Within HSE, polar orthorhombic (Pca21) ZrO2 with Gd on 6.25% of the cation sites, Ga on 6.25% of the cation sites and compensating vacancies on 3.12% of the O sites (stress-free, one quasi-random Zr28Gd2Ga2O62 cell, single domain, axis 1 the long one and 3 along the polarization as counted from fluorite) (remark: not checked against measurements) is found to have a piezoelectric constant e<sub>31</sub> of 1.39 C m⁻², a piezoelectric constant e<sub>32</sub> of -3.31 C m⁻², a piezoelectric constant e<sub>15</sub> of -0.09 C m⁻² and a piezoelectric constant e<sub>24</sub> of 0.81 C m⁻².
Within PBEsol on r2SCAN geometries, interstitial Al in amorphous TiO<sub>2</sub> (Fermi level at mid-gap) (remark: not checked against measurements; a learned potential made the glass) is found to have a ground-state charge state of 3 e.
Within r2SCAN+rVV10, the reaction Cl* + Si2H6 → H* + SiH2(SiH3)Cl on Si(100)-(2×1), with one Cl on each dimer atom (1.18 nm² cell) is found to have an interatomic distance across the newly formed H–Si bond in the relaxed product of 1.49 angstrom.
Ga on Zn's site next to a vacancy of Zn in wurtzite ZnO in P63mc (charge +1, spin 1, about Cs symmetry, nucleus: O with 3 Zn at 2.00 to 2.01 Å, with the most spin, mean of 2 alike) was studied in DD-PBE0 on HSE06 geometries, where its ¹⁷O Fermi contact term equals -25.8 MHz, its b(¹⁷O) in A∥ = a + 2b equals -62.3 MHz, its quadrupolar coupling constant χ of oxygen-17 equals -13.1 MHz and its ∫(ρ↑ − ρ↓) dV over the atom's Voronoi cell equals 0.849 electrons.
the vapor-phase exchange reaction of TiF<sub>4</sub> with SiH<sub>3</sub>N(CH<sub>3</sub>)<sub>2</sub> yielding Ti(N(CH<sub>3</sub>)<sub>2</sub>)F<sub>3</sub> and SiH<sub>3</sub>F was studied in ωB97X-D3(BJ), where its Ti-N bond length in the first product (bond formed by the reaction) equals 1.83 angstrom, its Mayer bond order between the newly bonded Ti and N atoms in the first product equals 1.12, its Hirshfeld charge q(Ti) in the first product equals 0.70 e, its length of the new silicon–fluorine bond in the second reaction product equals 1.61 angstrom, its second-product Mayer bond order for the newly created Si–F bond equals 1.06 and its Hirshfeld (stockholder) charge on the second product's Si atom equals 0.43 e.
An O atom (bonded to 1 In, 1 Ga and 2 Zn; 3.05 Å from the defect) at interstitial H (charge +1; as a hydroxyl; nearest metals Zn at 2.5 Å, Zn at 2.5 Å, Zn at 2.5 Å, In at 2.6 Å and In at 2.7 Å) in amorphous In-Ga-Zn-O (In:Ga:Zn = 2:1:2) was studied in r²SCAN (remark: such values missed their lab check; a learned potential made the glass; the structure isn't a minimum in HSE06), where its NQCC C_Q for ¹⁷O equals -1.82 MHz and its asymmetry η<sub>Q</sub> of the quadrupole coupling tensor equals 0.38.
The reaction N-H* + RuCp2 → N-Ru(C5H5)* + CpH (RuCp2 = bis(cyclopentadienyl)ruthenium) on amorphous Si3N4 with 4.3 NH2 and 4.3 NH per nm² (1.16 nm² cell, gas at 10 Pa) was studied in transition-state theory on r2SCAN+rVV10 (remark: not checked against measurements; its edge-sharing tetrahedra may be unusually reactive; one patch of a glass that a learned potential made; the slab has a lower form), where its Arrhenius activation energy for desorption of the gaseous product at 250 °C equals 0.85 eV, its log10 of the prefactor of desorption of the gaseous product in s⁻¹ at 250 °C equals 18.4 and its log10[k<sub>des</sub>(product) (s⁻¹)] at 250 °C equals 10.2.
the cleavage of the Si–N bond of the silicon nitride cluster model Si(NH<sub>2</sub>)(OH)<sub>2</sub>-N(SiH<sub>3</sub>)<sub>2</sub> by HF in aqueous solution (3 further explicit waters, etchant at 1 mol/L, associative path) was studied in ωB97M-V/SMD//B3LYP-D4 (remark: this method missed its lab check), where its electronic energy of the adduct (third intermediate) referenced to the infinitely separated reactants equals -55.7 kJ mol⁻¹, its electronic energy of the fourth transition structure (breaking of the Si–N bond) measured from the reactants at infinite separation equals -46.7 kJ mol⁻¹ and its ΔE<sub>elec</sub> of the product complex vs. separated reactants equals -139.0 kJ mol⁻¹.
O-deficient, Lu-doped monoclinic Hf<sub>0.5</sub>Zr<sub>0.5</sub>O<sub>2</sub> (P21/c), 6.25% of cation sites holding Lu and 1.56% of O sites empty for charge neutrality (stress-free, one quasi-random Hf15Zr15Lu2O63 cell) was studied in r2SCAN+rVV10, where its effective number of nearest neighbors of Lu equals 6.3, its average bond length of Lu equals 2.202 angstrom, its effective number of nearest neighbors of Hf equals 6.7, its average bond length of Hf equals 2.126 angstrom, its effective number of nearest neighbors of Zr equals 6.6 and its average bond length of Zr equals 2.139 angstrom.
Within optB88-vdW//rev-vdW-DF2, the reaction Zn(iPr-amd)* → Zn* + iPr-amd* on Co(0001) (iPr-amd: N,N'-diisopropylacetamidinate) (remark: the same calculation in rev-vdW-DF2 missed its lab check) is found to have a barrier height from the adsorbed reactant to the transition state of 0.43 eV.
titanium-doped tetragonal-phase Hf<sub>0.5</sub>Zr<sub>0.5</sub>O<sub>2</sub> (P42/nmc), doping level 12.5% of cation sites (stress-free, one quasi-random Hf14Zr14Ti4O64 cell) was studied in r2SCAN+rVV10 (remark: not checked against measurements; the tetragonal cell is distorted, and is tetragonal only on average), where its shortest cell edge in the pseudocubic setting equals 5.044 angstrom, its middle pseudocubic lattice parameter equals 5.047 angstrom and its long-axis lattice parameter of the pseudocubic cell equals 5.226 angstrom.
L12 Ag<sub>3</sub>Mg was studied in RPBE + Boltzmann transport with electron-phonon scattering (remark: the same calculation in r2SCAN missed its lab check on Hall coefficients for a constant mean free path), where its ordinary Hall coefficient R<sub>0</sub> in the weak-field limit at 295 K (negative for electron-like carriers) equals -0.619 ×10⁻¹⁰ m³/C and its Hall mobility limited by electron-phonon scattering at T = 295 K equals 19 cm²/Vs.
Tc on Ga's site in wurtzite GaN in P63mc (net spin 2 μB at charge +2 and 1 μB at charge +1) was studied in DD-r2SCAN + one-dimensional multiphonon theory with HSE06 coupling (remark: other routes probably dominate; depends on where the coupling is taken; such values missed their lab check badly, and real capture can be far faster), where its direct NMP electron capture cross section, 300 K, charge state +2 equals 6.9e-21 cm².
Within rev-vdW-DF2, a single tungsten atom substituted into the palladium lattice 3.9 Å beneath the (100) face (remark: this method missed its lab check on pure metals) is found to have an energy to replace one palladium atom with tungsten using the elemental solids as reservoirs of -1.50 eV.
the formation of the HfOI⁺/I⁻ ion pair in electron collisions with free HfOI<sub>2</sub> molecules was studied in B2GP-PLYP-D3(BJ)//ωB97X-D3(BJ) (remark: not checked against measurements), where its thermochemical threshold E<sub>th</sub>(0 K) equals 8.17 eV.
Within LAK on r2SCAN geometries, an O atom (bonded to 2 Ga and 1 Zn at 1.81 to 1.95 Å) in InGaZnO<sub>4</sub> (amorphous, low density, 5.24 g/cm³) (defect-free, quenched sample 8) (remark: such values missed their lab check; a learned potential made the glass) is found to have a NQCC C_Q for ¹⁷O of 3.66 MHz.
The reaction Si-O + HF → Si-F + H-O of one molecule with one Si-O bond in Si<sub>27</sub>C<sub>18</sub>O<sub>45</sub>H<sub>54</sub> model of organosilicate glass (SiCOH) with a methyl-to-silicon ratio of 2:3 (at one 1.63 Å bond picked as typical, with the attacked Si bonded to 3 O and 1 C, and the leaving O to 2 Si at an angle of 148° to the bond) was studied in rev-vdW-DF2 on r2SCAN+rVV10 geometries (remark: not checked against measurements; the glass is a bond-switching model), where its energy of the molecular precursor state relative to the gas-phase molecule plus the empty glass equals 0.38 eV.
the Ni(NO)* → Ni* + NO* step on aluminum/nickel-terminated NiAl(110) was studied in RPBE//rev-vdW-DF2 (remark: an earlier saddle may be higher), where its barrier height from the adsorbed reactant to the transition state equals 1.15 eV.
Within RPBE//rev-vdW-DF2, CHOH/RuSi(110) (CsCl-type, Ru/Si-terminated) (remark: the same calculation in rev-vdW-DF2 missed its lab check) is found to have an E<sub>form</sub> (ref. CH<sub>4</sub>(g), H<sub>2</sub>O(g), H<sub>2</sub>(g)) of 2.25 eV.
Within r2SCAN+rVV10, a C atom (bonded to 3 H and N; C-N 1.41 Å; one of 2 alike) of intact adsorbed SiMe2(NMe2)2 on Ru(0001), with a quarter layer of O in hcp hollows (2×2) (coverage 0.99 per nm²) is found to have a smallest bonded C–H distance of 1.09 angstrom, a longest C–H bond of 1.16 angstrom and a height h above the top non-H atom of the adsorbate-free slab of 1.8 angstrom.
An inhibitor layer of aniline (bound by aniline → C6H6N* + ½ H2) on bare WC(0001), ending in W (0.88 nm² cell) was studied in RPBE//r2SCAN+rVV10 (remark: r2SCAN+rVV10 missed its lab check on layers' densities and losses; another form of the layer is likelier), where its coverage-dependent reaction energy per added molecule (0 to 1.1 molecules per nm²) equals -0.23 eV, its coverage-dependent reaction energy per added molecule (1.1 to 2.3 molecules per nm²) equals 0.25 eV, its coverage-dependent reaction energy per added molecule (2.3 to 3.4 molecules per nm²) equals 1.58 eV and its coverage-dependent reaction energy per added molecule (3.4 to 4.6 molecules per nm²) equals 2.71 eV.
Within TASK, an O vacancy with added S near the interface of amorphous SiO2 on amorphous InGaZnO4 (0.8 Å into the amorphous InGaZnO4 from interface 1) (remark: one site in one model; the glass itself may hold the carrier; the same calculation in HSE06 missed its lab check) is found to have a (+2/0) charge transition level above the VBM of amorphous InGaZnO<sub>4</sub> of 0.74 eV.
Within r2SCAN+rVV10, polar orthorhombic (Pca21) HfO2 with Ti on 9.38% of the cation sites (stress-free, one quasi-random Hf29Ti3O64 cell, single domain, axis 1 the long one and 3 along the polarization as counted from fluorite) (remark: not checked against measurements) is found to have a stiffness coefficient C44 of 92 GPa, a stiffness coefficient C55 of 86 GPa and a stiffness coefficient C66 of 133 GPa.
Within r²SCAN, Al substituting for Si at the (211) twin boundary in C11b WSi2 (substituting for Si 2.5 Å from the boundary plane, one solute atom per 0.85 nm²) (remark: not checked against measurements) is found to have an E<sub>seg</sub> relative to a substitutional site in bulk WSi<sub>2</sub> (negative if bound) of -0.07 eV.